First-principles data

| formula | space group | case | method | remark | result |
|---|---|---|---|---|---|
| 4H-silicon carbide | - | P–N complex (P(Si)–N(i)), lowest-energy structure taken separately for each charge | DFT-HSE06 | the pair may not be bound; not checked against measurements | transition level above valence band (+2/+1) 0.13 eV; pressure coefficient of the transition level's height above the valence band (+2/+1) 3 meV/GPa; pressure coefficient of the transition level's depth below the conduction band (+2/+1) -1 meV/GPa |
| α-cristobalite SiO2(101) with 4.9 F atoms per nm² | - | ligand transfer F* + SiBr(CH3)3 → Br* + SiF(CH3)3, which hands Br to a top Si atom (originally bonded to 3 O and 1 F), 1.63 nm² slab cell | transition-state theory on rev-vdW-DF2//r2SCAN+rVV10 | r2SCAN+rVV10 missed its lab check on barriers | log10 of the rate of crossing the barrier in s⁻¹ (from the gas at 1 Torr, per free site, 150 °C) -17.8; log10 of the rate of crossing the barrier in s⁻¹ (from the gas at 1 Torr, per free site, 250 °C) -14.3; log10 of the rate of crossing the barrier in s⁻¹ (from the gas at 1 Torr, per free site, 350 °C) -11.9; log10 of the rate constant of crossing the barrier in s⁻¹ (from the adsorbed state, 150 °C) -9.8; log10 of the rate constant of crossing the barrier in s⁻¹ (from the adsorbed state, 250 °C) -5.7; log10 of the rate constant of crossing the barrier in s⁻¹ (from the adsorbed state, 350 °C) -2.8 |
| gaseous WCl5(thf)⁻ | - | triplet, anion of: pentachloro(tetrahydrofuran)tungsten | PBE0-D3(BJ)//ωB97X-D3(BJ) | the singlet is spin-contaminated, so the true gap is probably about twice this | electronic energy of the singlet relative to the triplet 0.33 eV |
| amorphous In-Zn oxide (In:Zn = 5:1) | - | In atom (bonded to 6 O at 2.10 to 2.29 Å) (the higher in coupling of 2 such), defect-free, quenched sample 6 | LAK on r2SCAN geometries | such values missed their lab check, which had only other elements; a learned potential made the glass; the sign means little, as η is near 1 | quadrupole coupling C_Q of ¹¹⁵In -102 MHz |
| H-covered Ge(001)-2×1 | - | reaction SiH3CH3(g) + H* → SiH2CH3* + H2(g) (exchange with a surface group; the two bonds swap partners) at a surface Sn atom next to Ge, 2.56 nm² cell | HSE06-D3(BJ)//r2SCAN+rVV10 | not checked against measurements; a lower path may exist | activation barrier (from the adsorbed state) 2.12 eV; transition-state energy (relative to the separated reactants) 1.76 eV; reverse barrier (from the adsorbed products) 2.30 eV; overall barrier (largest rise from any state to a later one, desorption included) 2.12 eV |
| otherwise H-passivated Si(001)-(2×1) surface | - | band of the rock of GeH2 bonded to two Ge (mixed with the rock of GeH3 bonded to Ge; one mode per cell) at the reacting site after the step Ge2H6(g) → Ge2H5* + H* (at the two atoms of one dimer (bare Ge and bare Ge)), 2.4 nm² per periodic cell | r2SCAN+rVV10 | not checked against measurements; the product may have lower forms | infrared intensity (per cell, field normal to the surface) 1.0 km/mol |
| Ge_i in Si-rich a-SiN:H with 13 at.% H | - | charge state q = 0, lowest-energy site per supercell, averaged over supercells | DFT-r2SCAN | not checked against measurements; the glass is a bond-switching model | solution energy (against bulk Ge) 1.01 eV; solution energy (against a free Ge atom) -2.87 eV |
| Se-substituted 2H-WS2 (P63/mmc, 2.08% of S replaced, N_Se = 7.7×10²⁰ cm⁻³) | - | layered bulk, periodic dopants (q = 0), undoped r2SCAN+rVV10 cell, w/o SOC | HSE06 on r2SCAN+rVV10 geometries | not checked against measurements | number of free carriers per dopant in the host's bands 0.00; calculated band gap of the undoped host 1.576 eV; calculated gap between the doped cell's filled and empty bands (at the sampled k-points) 1.559 eV |
| layered hexagonal (held flat) Al0.75Sc0.25N with As on 2.08% of the anion sites | - | stress-free, one quasi-random Al36Sc12N47As cell | DFT-r2SCAN | not checked against measurements | lattice constant a 3.408 Å; lattice constant c 4.323 Å |
| monoclinic hafnia | - | C–W complex (C(O)–W(Hf)), charge state 0, at the O site coordinated by 3 Hf at 2.04–2.14 Å | DFT-r2SCAN | - | Bader charge of O (mean over 2 atoms 2.2 Å from the defect's centre) -1.25 e; Bader charge of O (one atom 2.3 Å from the defect's centre) -1.31 e; Bader charge of O (one atom 2.5 Å from the defect's centre) -1.31 e; Bader charge of O (one atom 2.7 Å from the defect's centre) -1.32 e; Bader charge of Hf (one atom 2.7 Å from the defect's centre) 2.59 e; Bader charge of Hf (one atom 3.0 Å from the defect's centre) 2.56 e |
| a-In-Hf-O (In:Hf = 5:1) containing an H_i defect | - | E_F − E_CBM = 0, Δμ = 0 with respect to ½H2 | DFT-HSE06 | a learned potential made the glass; not checked against measurements | standard deviation over samples of the formation energy at the most stable site (charge +1) 0.16 eV; standard deviation over samples of the formation energy at the most stable site (charge -1, counting only the hydride at -1) 0.13 eV |
| A-type lanthana | - | Si–O complex (Si(La)–O(i)), charge +2, spin 1/2, about Cs symmetry, nucleus: Si with 4 O at 1.65 to 1.68 Å, part of the defect, 2.96 Å from the atom with the most spin | DD-PBE0 on HSE06 geometries | - | net spin on the atom (in its Voronoi cell) -0.001 electrons |
| SiH3CH3* → SiH2CH3* + H* step on CsCl-type RuSi(110) with Ru/Si termination and a tmm precoverage of 2.1 nm⁻² | - | 0.97 nm² cell, tmm: trimethylenemethane | RPBE//rev-vdW-DF2 | it may split as it lands | activation barrier from the adsorbed reactant 0.61 eV |
| GeS2 (amorphous) | - | reaction S-S + CH3OH → S-OCH3 + H-S of one molecule with one S-S bond, at one typical 2.05 Å bond, attacked S bonded to 1 S and 1 Ge, leaving S bonded to 1 S and 1 Ge at 101° to the bond | PBE0-D3(BJ) on r2SCAN+rVV10 geometries | not checked against measurements; a learned potential made the glass | energy of the molecule beside the bond before it reacts (relative to the free gas and the empty glass) -0.27 eV |
| gaseous SiCl3(OCH2CF3) | - | name: trichloro(2,2,2-trifluoroethoxy)silane | G0W0@ωB97X-D3(BJ)//ωB97X-D3(BJ) | - | binding energy of occupied level 7 (counted from the highest, with levels of like energy grouped) 13.6 eV; binding energy of occupied level 8 (counted from the highest, with levels of like energy grouped) 14.7 eV; binding energy of occupied level 9 (counted from the highest, with levels of like energy grouped) 15.4 eV; binding energy of occupied level 10 (counted from the highest, with levels of like energy grouped) 15.5 eV; binding energy of occupied level 11 (counted from the highest, with levels of like energy grouped) 15.7 eV; binding energy of occupied level 12 (counted from the highest, with levels of like energy grouped) 15.8 eV |
| borophosphosilicate glass with a 3:2:14 molar ratio of boron to phosphorus to silicon (model composition Si28B6P4O75) | - | reaction P=O + H2 → P(H)-OH of one molecule with one P=O bond, at one 1.46 Å bond picked as typical, with the attacked P bonded to 4 O, and the double bond's O to 1 P | rev-vdW-DF2 on r2SCAN+rVV10 geometries | the same calculation in r2SCAN+rVV10 missed its lab check on reaction energies; the glass is a bond-switching model | reaction energy (from the free gas and the empty glass, negative if favourable) 0.63 eV |
| amorphous In-Zn-O with In:Zn = 2:1 | - | In atom (bonded to 5 O; to 6 O without the defect; 2.06 Å from the defect) at an O vacancy (charge 0; the missing O was bonded to 3 In; nearest metals In at 1.6 Å, In at 2.0 Å, In at 2.1 Å, Zn at 3.6 Å and Zn at 3.6 Å) | HSE06 on r2SCAN geometries | such values missed their lab check, which had only other elements; a learned potential made the glass | quadrupole coupling C_Q of ¹¹⁵In -202 MHz |
| cubic gallium arsenide | - | C–vacancy complex (C(As)–V(As)), charge 0, C1 symmetry, local vibrational mode: the 3rd highest of 3, mainly a stretch of Ga-C | HSE06 at r2SCAN's lattice | - | harmonic wavenumber (64-site cell, one k-point) 519 cm-1 |
| low-density amorphous structure of InGaZnO4 at 5.53 grams per cubic centimetre | - | Zn atom (neighbours O at 1.87, 1.94, 2.09 and 2.10 Å; nearest metal Zn at 2.85 Å; 2.52 Å from the defect) at interstitial H (charge +1; as a hydroxyl; nearest metals Ga at 2.3 Å, Zn at 2.4 Å, Zn at 2.5 Å, Zn at 2.5 Å and Ga at 2.9 Å) | HSE06 on r2SCAN geometries | such values missed their lab check; a learned potential made the glass | quadrupole coupling C_Q of ⁶⁷Zn -37.5 MHz; field-gradient asymmetry η 0.38 |
| dehydrogenation of H2O2* to OOH* by adsorbed N,N'-dimethylacetamidinate to form the adsorbed amidine on Co(0001) | - | HMe-amd: N,N'-dimethylacetamidine, Me-amd: N,N'-dimethylacetamidinate | harmonic transition-state theory on r2SCAN+rVV10//rev-vdW-DF2 | the same calculation in rev-vdW-DF2 missed its lab check on barriers; a reactant or product has no intact minimum | log10 of the forward rate constant in s⁻¹ (200 °C, per site at unit coverages) 10.7; log10 of the forward rate constant in s⁻¹ (300 °C, per site at unit coverages) 10.8; log10 of the forward rate constant in s⁻¹ (400 °C, per site at unit coverages) 10.9 |
| a single Mo adatom on one layer of pseudomorphic Ru on Pt(111) | - | - | transition-state theory on PBEsol | not checked against measurements; the added element's arrangement is assumed; the prefactor is assumed, and may be tenfold off | rate per path of exchange with a surface atom (25 °C) 0.00023 s⁻¹; rate per path of exchange with a surface atom (100 °C) 0.38 s⁻¹; rate per path of exchange with a surface atom (250 °C) 1800 s⁻¹; rate per path of exchange with a surface atom (400 °C) 200000 s⁻¹ |
| BiSbTe3 | P2/m, #10 | Cr dopant on a Sb site, alloy with ordered site occupancies | r2SCAN+rVV10 | - | unpaired electrons (charge 0) 3; unpaired electrons (charge -1) 4; local moment on the Cr atom (charge 0, in its PAW sphere) 3.02 μB; local moment on the Cr atom (charge -1, in its PAW sphere) 3.42 μB |
| amorphous In-Ga-Zn oxide (In:Ga:Zn = 2:1:1) | - | O atom (bonded to 2 In and 1 Ga; 3.75 Å from the defect) at an O vacancy holding one H (charge -1; as H on metal; the missing O was bonded to 2 In and 1 Ga; nearest metals In at 2.0 Å, In at 2.1 Å, Ga at 2.1 Å, Zn at 2.7 Å and Zn at 3.2 Å) | DFT-r2SCAN | such values missed their lab check; a learned potential made the glass; it may ionize in a larger cell; metals trap two of the electrons, and in HSE06 such forms are almost never as stable as charge +1 | quadrupole coupling C_Q of ¹⁷O 5.04 MHz; field-gradient asymmetry η 0.61 |
| hydrogen interstitial (H_i) in amorphous SnO2 | - | mean across sites | HISS | a learned potential made the glass; not checked against measurements; some of its traps are shallow in r2SCAN, and may ionise in a larger cell | energy as a hydroxyl beside two trapped electrons less that as a hydride (charge -1) -1.18 eV |
| Ge(110), with one H on each top Ge atom | - | etch step (*Ge)(*GeH)2GeH + F2(g) → (*Ge)(*GeH)2GeF + HF(g) (F2 replacing H), 1.36 nm² cell | r2SCAN+rVV10 | - | length of the new Ge-F bond in the product 1.78 Å |
| aqueous cleavage of the B-O bond of B(OH)F-OSi(OH)3 (a cluster model of borosilicate glass) by F⁻ with NH4⁺ | - | associative reaction path, 1 M etchant as a preformed complex, 3 added explicit waters | ωB97M-V/C-PCM//B3LYP-D4 | this method missed its lab check | Gibbs energy of the reactant complex relative to the separated reactants (25 °C) 9.9 kJ/mol; Gibbs energy of the first intermediate relative to the separated reactants (adduct, 25 °C) -34.4 kJ/mol; Gibbs energy of the second intermediate relative to the separated reactants (adduct, 25 °C) 33.0 kJ/mol; Gibbs energy of the product complex relative to the separated reactants (25 °C) -23.7 kJ/mol |
| F_O in amorphous In-Ga-Zn-O (In:Ga:Zn = 2:3:1) | - | O site, originally CN = 3 with r(O–In) = 2.05, 2.08, 2.11 Å | DFT-r2SCAN | a learned potential made the glass; not checked against measurements; one site in one model | Fermi level, counted upwards from the conduction band minimum, at which the ion takes two electrons and parts into a neutral O vacancy and a distant ion (charge +1) 0.65 eV |
| substitutional Ag at a site 0.7 Å below the Mo(111) surface | - | - | RPBE on rescaled rev-vdW-DF2 geometries | the same calculation in rev-vdW-DF2 missed its lab check on pure metals | substitution energy (Ag taken from solid Ag, Mo returned to solid Mo) 0.98 eV; segregation energy (from the like site 5.2 Å deep, negative if this site is favored) -1.29 eV |
| the reaction Ni(CO)4* → Ni(CO)3* + CO* on Si-terminated NiSi2(111) precovered with 5.2 CO per nm² | - | 1.15 nm² cell | optB88-vdW//rev-vdW-DF2 | the same calculation in rev-vdW-DF2 missed its lab check on clean surfaces' barriers; the surface itself rearranges; any barrier to entering the layer is left out | energy of the transition state relative to the gas-phase reactant -0.16 eV |
| bare MgO(100) slab | - | one impact of a neutral 25 eV H atom, incident along the normal, aimed at a point 0.1 Å from the highest Mg atom, on a line that passes 0.10 Å from Mg at the top and 0.09 Å from O 2.1 Å below the top, slab at 0 K, depths below the host's highest atom, negative above it | r2SCAN molecular dynamics | the pseudopotentials make the closest collision's repulsion too high; one trajectory, not a mean | gain in potential energy (at 5.6 fs) 4.40 eV; gain in potential energy (at 6.6 fs) 0.11 eV; gain in potential energy (at 7.6 fs) 0.02 eV; gain in potential energy (at 8.5 fs) 0.22 eV; gain in potential energy (at 9.5 fs) 0.43 eV; gain in potential energy (at 51 fs) 1.72 eV |
| vanadium on Mo's site beside O on Te's site in free-standing monolayer 2H-MoTe2 | - | - | DFT-HSE06 | such sites, shapes and spins missed their lab check | distance from the V atom to its nearest neighbour, O (charge +1) 1.91 Å; Bader charge of the V atom (charge +1) 1.27 e; distance from the O atom to its nearest neighbour, V (charge +1) 1.91 Å; Bader charge of the O atom (charge +1) -1.17 e; net spin moment (charge 0) 1 μB; distance from the V atom to its nearest neighbour, O (charge 0) 1.89 Å |
| H_i defect in amorphous In-Al-Zn oxide, cation ratio In:Al:Zn = 3:1:2 | - | realization no. 3 of the 154-atom cell | HSE06 + transition-state theory with r2SCAN prefactors | a learned potential made the glass; the activation energy is too high, to judge by measurements on In-Ga-Zn oxides | activation energy of the defect's diffusivity (charge +1, 100 to 400 °C) 1.44 eV; log10 of the diffusivity's Arrhenius prefactor in cm²/s (charge +1, 100 to 400 °C) -0.8 |